Crystal, Space group, Case, Functional, Remark, Result
wurtzite ZnO, P63mc, "Ag on Zn's site next to a vacancy of O, net spin 0 μB at charge +1 and 1 μB at charge 0", HSE, one charge is never the lowest (negative U), ΔQ (+1/0) 6.49 amu^½ Å; maximum atomic displacement between charge states +1 and 0 0.39 Å
Si–Si bond scission by HF₂⁻ in water for the silicon model cluster Si(SiH₃)F₂–SiH₃, -, "no extra explicit H2O, [etchant] = 1 M, associative mechanism", ωB97M-V/C-PCM//B3LYP-D4, this method missed its lab check; the change with temperature is unreliable; with so few waters the barrier may be far off, log10 of the reaction rate per bond in 1/s from the Eyring equation at 80 °C with 1 M etchant 3.8
pristine (111) facet of Rh, -, "ordered monolayer of the thiol C11H22S (R-SH → RS* + ½ H2, R = undec-10-enyl), coverage 4.6 molecules nm⁻², 2 per surface cell", optB88-vdW on rev-vdW-DF2 geometries, not checked against measurements, energy change per molecule on reaction of the gas with the uncoated surface (negative if energy is released) -3.07 eV
bare Mo(110), -, "band of the antisymmetric C-H stretch of CH3 bonded to Mo and Si (2 modes per cell) at the reacting site after the step SiHMe3 → SiMe3* + H*, 1.1 nm² cell", GGA-PBEsol, such values missed their lab check in r2SCAN+rVV10; the product may have lower forms, intensity-weighted centroid of the harmonic frequencies 3041 cm^-1
"C-doped AlAs (F-43m, 6.25% of Al sites substituted, 1.4×10²¹ cm⁻³)", -, "neutral dopants in a periodic supercell, undoped r2SCAN lattice parameters, without SOC", HSE06 on r2SCAN geometries, not checked against measurements, computed mean energy of the minority-spin in-gap impurity band above the valence band maximum 1.85 eV; computed offset from the valence band maximum to the lower edge of the minority-spin in-gap dopant band 1.46 eV; computed upper limit of the minority-spin band of impurity gap states above the valence-band maximum (VBM) 1.94 eV; occupancy of the minority-spin in-gap impurity band 7 %; percentage carbon character of the dopant-induced in-gap band in the minority spin channel 23 %; projection of the spin-down (minority) in-gap impurity band onto the atoms adjacent to C 38 %
amorphous AlF₃ (a-AlF₃), -, "reaction Al* + 3 F* + NH3(g) → Al vacancy + AlF3(NH3)(g) at a top Al atom (originally bonded to 5 F), 1.39 nm² surface cell", ωB97M-V//r2SCAN+rVV10, not checked against measurements; one site of one small amorphous model, overall reaction energy per atom removed 2.40 eV
gas-phase dissociative ionization e⁻ + LaCp2(SH) → LaCp2⁺ + SH + 2 e⁻, -, -, PBE0-D3(BJ)//ωB97X-D3(BJ), not checked against measurements, thermodynamic threshold energy at 0 K 8.59 eV
rock-salt PbSe, Fm-3m, "interstitial Zn, with the pure elements as reservoirs", r2SCAN+rVV10 with HSE06 band edges, a lower state may be missing; not checked against measurements, formation energy (E_F = E_g/2) 0.53 eV; favored charge state for the Fermi level at the gap center 2 e
4H-SiC, P63mc, "Mg on Si's site next to interstitial C, 4H polytype, charge -1, spin 1/2, on the quasi-cubic site of Si, about Cs symmetry", r2SCAN on HSE06 geometries, -, summed spin population Σρ(C) 0.76 electrons; summed spin population Σρ(Mg) 0.00 electrons; summed spin population Σρ(Si) 0.24 electrons
antimonselite (antimony selenide), -, "substitutional Si impurity at the Se site, 4c site, 3-fold coordinated by antimony, average site–Sb distance 2.87 Å", HSE, -, "shortest Si–Sb bond length, q = -2 2.65 Å; Si off-site displacement, q = -2 0.21 Å"
Ti diffusion along the coincidence interface of Mo(110) with Ta-terminated WC-type TaN(0001), -, "matched at 15:14 surface cells, rotated by 0.4°, TaN strained by 1.4% and -0.7%", r²SCAN, this method missed its lab check; an idealized interface, E(substitutional Ti) − E(most stable Ti state there) 0.00 eV; E(Ti_Mo + V_Mo pair) − E(most stable Ti state there) 2.95 eV
the gas-phase reaction VPhCl3 → VCl3 + Ph, -, -, a collision-limit estimate on r2SCAN-D4//PBE0-D3(BJ), not checked against measurements, log10 of the upper-bound first-order rate constant (s⁻¹) in the high-pressure limit at 300 °C -1.7; log10 of the upper-bound first-order rate constant (s⁻¹) in the high-pressure limit at 400 °C 1.4
substrate-free 1L 2H-MoSe₂ containing an intralayer Pd interstitial, -, -, dielectric-dependent range-separated hybrid r2SCAN, the same atoms are lower as another defect; such values missed their lab check, (+1/0) defect level above the top of the valence band 0.92 eV; (+1/0) defect level below the bottom of the conduction band 1.51 eV; (+1/0) charge transition level relative to the vacuum level -5.06 eV; (0/-1) defect level above the top of the valence band 1.88 eV; (0/-1) defect level below the bottom of the conduction band 0.56 eV; (0/-1) charge transition level relative to the vacuum level -4.11 eV
clean monoclinic ZrO₂(1̄11), -, "ordered monolayer of the alcohol C4H10O (R-OH → RO* + H*, R = butyl, H* on a surface anion), coverage 2.25 molecules nm⁻², 1 per surface cell", BEEF-vdW on rev-vdW-DF2 geometries, not checked against measurements, energy change per molecule on reaction of the gas with the uncoated surface (negative if energy is released) -1.26 eV
monoclinic HfO2, P21/c, "Ta on Hf's site next to interstitial N, charge +1, spin 1/2, about C1 symmetry, nucleus: O with 1 Ta at 2.00 Å and 2 Hf at 2.09 to 2.14 Å, 2.93 Å from the atom with the most spin", PBEsol on HSE06 geometries, "this charge is never the stable one; the sign means little, as η is near 1", eQV_zz/h at the ¹⁷O nucleus -1.80 MHz
hexagonal Pd₂Si (palladium silicide), P6̄2m, "solute Mo atoms, Δμ_i ≤ 0 and vacancy E_f ≥ 0 as the only bounds on the rich limits, no limits from other compounds", RPBE on r2SCAN geometries, "not checked against measurements; a lower, disordered structure isn't counted; this route is in doubt", "activation energy for interstitial diffusion at equilibrium under Pd-rich conditions, referenced to the most stable site 2.59 eV; activation energy for interstitial diffusion at equilibrium under Si-rich conditions, referenced to the most stable site 3.20 eV"